DFT results

Compound & Symmetry & Theory & Remark & DOS within ~0.2 eV of EF [states/eV per atom] \\
\hline
AuCuIn2Si4 & P3m1 & DFT (r2SCAN) & doubtful & 0.408 \\